DFT results

We ran r²SCAN on La2Mg3Co2Al (space group Cm, #8) and found that its La 5d electron count per atom (filled states) is 2.8, its La 5d-band center vs. E_F (occupied states) is -1.93 eV, its La 4f electron count per atom (filled states) is 0.3, its La 4f-band center vs. E_F (occupied states) is -1.28 eV, its Co 3d electron count per atom (filled states) is 8.1 and its Co 3d-band center vs. E_F (occupied states) is -1.42 eV. When LaNi3Ga2 (space group P6/mmm, #191) is calculated with r²SCAN, the La 5d electron count per atom (filled states) is 2.4, the La 5d-band center vs. E_F (occupied states) is -2.89 eV, the La 4f electron count per atom (filled states) is 0.2, the La 4f-band center vs. E_F (occupied states) is -2.03 eV, the Ni 3d electron count per atom (filled states) is 8.8 and the Ni 3d-band center vs. E_F (occupied states) is -2.10 eV. When TiCoB (space group P-62m, #189) is calculated with r²SCAN, the Ti 3d electron count per atom (filled states) is 2.8, the Ti 3d-band center vs. E_F (occupied states) is -2.65 eV, the Co 3d electron count per atom (filled states) is 7.8, the Co 3d-band center vs. E_F (occupied states) is -2.46 eV, the B 2p electron count per atom (filled states) is 2.8 and the B 2p-band center vs. E_F (occupied states) is -3.53 eV. We ran r²SCAN on Sc6IrTe2 (space group P-62m, #189) and found that its Te 5p electron count per atom (filled states) is 4.6 and its Te 5p-band center vs. E_F (occupied states) is -4.66 eV.